We ran DD-r2SCAN on Ga on Si's site next to interstitial C in 4H-SiC in P63mc (in its lowest form at each charge) (remark: not checked against measurements) and found that its relaxation volume (charge -1, Fermi level at the valence band top) is 15.1 Å³, its relaxation volume (charge -1, Fermi level at the conduction band bottom) is 14.6 Å³, its slope of the formation energy with tensile biaxial strain in the (001) plane (charge -1, Fermi level at the valence band top) is -404 meV/%, its slope of the formation energy with tensile strain under uniaxial stress along [100] (charge -1, Fermi level at the valence band top, minimum over orientations) is -268 meV/% and its slope of the formation energy with tensile strain under uniaxial stress along [100] (charge -1, Fermi level at the valence band top, maximum over orientations) is -108 meV/%.

When wurtzite AlN alloyed with Zn and Sn at 25% and 25% of the cation sites, respectively (fully relaxed, one Al24Zn12Sn12N48 SQS, lowest unconstrained polarization switching pathway found for 48 f.u.) is calculated with LDA (remark: not checked against measurements), the switching barrier is 91.9 meV per formula unit.

We ran G0W0@ωB97X-D3(BJ)//ωB97X-D3(BJ) on gaseous Se(OH)(OEt) (name: ethoxo(hydroxo)selenium) (remark: not checked against measurements) and found that its binding energy of occupied level 12 (counted from the highest, with levels of like energy grouped) is 20.4 eV, its binding energy of occupied level 13 (counted from the highest, with levels of like energy grouped) is 22.0 eV, its binding energy of occupied level 14 (counted from the highest, with levels of like energy grouped) is 24.5 eV, its binding energy of occupied level 15 (counted from the highest, with levels of like energy grouped) is 31.1 eV and its binding energy of occupied level 16 (counted from the highest, with levels of like energy grouped) is 32.0 eV.

When the gas-phase reaction In(CH3O)F2 + CH3OH → In(CH3O)2F + HF is calculated with ωB97X-D3(BJ), the In-F distance (reacting bond in the first reactant) is 1.94 Å, the In-F Mayer bond order (reacting bond in the first reactant) is 0.86, the Hirshfeld charge on the In in the first reactant is 0.92 e, the H-O distance (reacting bond in the second reactant) is 0.96 Å and the H-O Mayer bond order (reacting bond in the second reactant) is 0.98.

We ran RPBE//rev-vdW-DF2 on the reaction CH2C(O)CHCO* → CH2C(CH)O* + CO* on Pt(111) and found that its activation barrier from the adsorbed reactant is 0.64 eV.

When Ti diffusion along the Σ13 (431)[-111] symmetric tilt grain boundary in bcc Mo is calculated with RPBE (remark: the same calculation in r2SCAN missed its lab check), the energy of the substitutional Ti above the most stable state of Ti there is 0.00 eV, the energy of the pair of substitutional Ti and a vacancy on Mo sites above the most stable state of Ti there is 1.53 eV and the energy of the Ti interstitial or interstitialcy above the most stable state of Ti there is 2.11 eV.

When RuCp2 adsorbed on Al-terminated RuAl(100) precovered with 5.0 C2H5 per nm² (1.61 nm² cell) is calculated with RPBE//rev-vdW-DF2 (remark: the same calculation in rev-vdW-DF2 missed its lab check on clean surfaces), the adsorption energy (negative if bound) is 0.29 eV.

When gaseous LaCp3 (name: tris(cyclopentadienyl)lanthanum) is calculated with G0W0@ωB97X-D3(BJ)//ωB97X-D3(BJ) (remark: not checked against measurements), the binding energy of occupied level 7 (counted from the highest, with levels of like energy grouped) is 13.4 eV, the binding energy of occupied level 8 (counted from the highest, with levels of like energy grouped) is 17.1 eV, the binding energy of occupied level 9 (counted from the highest, with levels of like energy grouped) is 17.7 eV, the binding energy of occupied level 10 (counted from the highest, with levels of like energy grouped) is 22.0 eV, the binding energy of occupied level 11 (counted from the highest, with levels of like energy grouped) is 24.1 eV and the binding energy of occupied level 12 (counted from the highest, with levels of like energy grouped) is 25.0 eV.

When an α-In2Se3-type monolayer of Ga2Se2Te (Se-Ga-Te-Ga-Se from the bottom) (in a form with both metals fourfold, on the polar form's lattice) is calculated with LDA (remark: not checked against measurements; rough, as the gap is nearly or fully closed; the gap closes away from the polar form, so it's sensitive to the k-mesh; the polar form is unstable), the energy relative to the polar form is -51.46 meV per 5-atom cell.

When an antimony-on-silicon substitution in zircon-type ZrSiO4 is calculated with r2SCAN with HSE06 band edges (remark: a charge may not be stable; such peaks were too low in GaN; this method missed its lab check on levels), the emission peak if radiative (hole capture at charge 0) is 2.15 eV.

When gaseous MeCpH (name: 1-methylcyclopentadiene) is calculated with G0W0@ωB97X-D3(BJ)//ωB97X-D3(BJ), the binding energy of occupied level 7 (counted from the highest, with levels of like energy grouped) is 14.1 eV, the binding energy of occupied level 8 (counted from the highest, with levels of like energy grouped) is 14.6 eV, the binding energy of occupied level 9 (counted from the highest, with levels of like energy grouped) is 15.2 eV, the binding energy of occupied level 10 (counted from the highest, with levels of like energy grouped) is 16.4 eV, the binding energy of occupied level 11 (counted from the highest, with levels of like energy grouped) is 17.5 eV and the binding energy of occupied level 12 (counted from the highest, with levels of like energy grouped) is 18.1 eV.

We ran r²SCAN on a free-standing 1.69 nm thick (111) film of HfN in Fm-3m (13 atomic layers, both faces Hf-terminated) (remark: this method missed its lab check on elements' work functions; magnetic here, unlike the bulk, perhaps spuriously) and found that its work function is 4.52 eV.